CaNi4O6 (space group Cmcm) by r2SCAN+U => elastic constant C44 74.6 GPa, elastic constant C55 74.2 GPa, elastic constant C66 31.0 GPa
C20H10La2O18 (space group P-1) by r2SCAN+rVV10 => elastic constant C45 -10.5 GPa, elastic constant C46 19.4 GPa, elastic constant C56 -10.0 GPa
Ti4FeRu (space group Amm2) by DFT-r2SCAN => elastic constant C11 255 GPa, elastic constant C12 72.5 GPa, elastic constant C13 104 GPa, elastic constant C22 265 GPa, elastic constant C23 84.1 GPa, elastic constant C33 259 GPa
La3Pd4Ge2 (space group C2/m) by DFT-r2SCAN => elastic constant C11 113 GPa, elastic constant C12 77.9 GPa, elastic constant C13 73.1 GPa, elastic constant C22 147 GPa, elastic constant C23 82.1 GPa, elastic constant C33 110 GPa
NiP2O6 (space group C2/c) by r2SCAN+U => elastic constant C11 105 GPa, elastic constant C12 41.3 GPa, elastic constant C13 46.7 GPa, elastic constant C22 158 GPa, elastic constant C23 71.8 GPa, elastic constant C33 127 GPa
Y2Ir2Zn (space group Immm) by DFT-r2SCAN => elastic constant C11 186 GPa, elastic constant C12 118 GPa, elastic constant C13 89.1 GPa, elastic constant C22 227 GPa, elastic constant C23 68.5 GPa, elastic constant C33 199 GPa
AgSiF6 (space group P-1) by DFT-r2SCAN => elastic constant C45 5.2 GPa, elastic constant C46 -13.0 GPa, elastic constant C56 -16.2 GPa
Y5Co4 (space group C2/m) by DFT-r2SCAN => elastic constant C11 65.0 GPa, elastic constant C12 59.5 GPa, elastic constant C13 51.8 GPa, elastic constant C22 104 GPa, elastic constant C23 52.9 GPa, elastic constant C33 68.7 GPa